Computed values

CuNiRuNb [Pmmm] by MACE-MPA-0 (machine-learned potential) => ΔH_f -0.15 eV atom⁻¹
Zr2Hf2SeS4Te3 [Pm] by HSE06+D3(BJ) => ΔH_f -1.49 eV atom⁻¹
AlPSe3 [C2/m] by PBEsol+D3(BJ) (remark: doubtful: it includes the strain energy of another functional's geometry) => ΔH_f -0.28 eV atom⁻¹
Ga2Au3Sr [P6/mmm] by PET-OMAD-S (machine-learned potential) => ΔH_f -0.48 eV atom⁻¹
Sn2CuZnP3Sb [P1] by HSE06 => ΔH_f -0.07 eV atom⁻¹
SrZrF6 [Fm-3m] by SevenNet-l3i5 (machine-learned potential) => ΔH_f -3.86 eV atom⁻¹
SnTiSeTe3 [P3m1] by r2SCAN+rVV10 => ΔH_f -0.37 eV atom⁻¹
AlGeP [R3m] by PBEsol => ΔH_f -0.33 eV atom⁻¹
ZrAu4S4 [I-42m] by PET-OMAD-S+D3(BJ) (machine-learned potential) => ΔH_f -0.31 eV atom⁻¹
Pt2Si [P4/nmm] by HSE06 (remark: doubtful: it includes the strain energy of another functional's geometry) => ΔH_f -0.74 eV atom⁻¹; vs experimental value: Pt2Si (I4/mmm): formation enthalpy -213 kJ/mol, or -0.737 eV/atom (298 K)
VAg2 [Cmcm] by PBEsol (remark: not the ground state) => ΔH_f 0.38 eV atom⁻¹
BiTeF [R-3m] by r2SCAN => ΔH_f -1.20 eV atom⁻¹
Zn4Cd2S3Te3 [P3m1] by SG4 => ΔH_f -0.43 eV atom⁻¹
HgCu2Br2ClI [P1] by r2SCAN => ΔH_f -0.54 eV atom⁻¹
Ru4Sr2Ge2AsP [Amm2] by r2SCAN+SOC => ΔH_f -0.74 eV atom⁻¹
α-ThSi2-type LaGe2 by r2SCAN+rVV10 => ΔH_f -0.77 eV atom⁻¹
Zn2CdS2Se [Imm2] by r2SCAN => ΔH_f -0.88 eV atom⁻¹
SrBaH3Cl [C2/m] by r2SCAN => ΔH_f -1.23 eV atom⁻¹
CdZnSn [P63mc] by PBEsol => ΔH_f 0.09 eV atom⁻¹
KInSiGeO6 [C2] by PBEsol => ΔH_f -2.10 eV atom⁻¹
MgLi2GeSe4 [I-4] by GAM (remark: doubtful: it includes the strain energy of another functional's geometry) => ΔH_f -0.71 eV atom⁻¹
Li2Na2K4Te3Se [Fmm2] by PET-OMat-S (machine-learned potential) => ΔH_f -1.05 eV atom⁻¹
Sn2TiMg5 [C222] by SOGGA => ΔH_f -0.13 eV atom⁻¹
ZrPbAg2S2Se2 [C2] by PBEsol => ΔH_f -0.58 eV atom⁻¹